DFT results

With DFT (PBEsol), we obtain for tetragonal Mn3FeAg2Al6 (space group I4mm) an alloy formation enthalpy from the P4/mmm parent compounds Fe2AgAl3 and Mn2AgAl3 of 9.829 meV/atom, a polycrystalline Poisson's ratio ν (Hill average) of 0.312, a polycrystalline longitudinal elastic wave velocity vl of 5.815 km/s, a polycrystalline transverse sound velocity of 3.038 km/s and an elastic Debye temperature θD of 424.8 K.